Calculated properties

Task: estimate the rev-vdW-DF2 result for the reaction Mo((CH3)3CN)2(CH3NCH2)(N(CH3)2)* → Mo((CH3)3CN)2(N(CH3)2)* + CH3NCH2* on Si-terminated Mo5Si3(110) (remark: the barrier may be too low, as DFT didn't follow the whole path).
Answer: Mo-N bond length in the transition state (breaking bond) 2.81 Å, abs(ν_imag) at the TS, rigid slab 69 cm⁻¹, net Bader charge on the adsorbate in the activated complex -1.57 e and ΔE_ZPE‡ for the forward reaction 0.00 eV

Task: estimate the rev-vdW-DF2 result for N(CH3)2 ligand loss, Mo((CH3)3CN)2(N(CH3)2)2(ads) → Mo((CH3)3CN)2(N(CH3)2)(ads) + N(CH3)2(ads), on Mo(321) with 16.2 B atoms/nm² preadsorbed (A = 1.67 nm²).
Answer: Mo-N bond length in the transition state (breaking bond) 2.73 Å, abs(ν_imag) at the TS, rigid slab 178 cm⁻¹, net Bader charge on the adsorbate in the activated complex -1.21 e and ΔE_ZPE‡ for the forward reaction -0.03 eV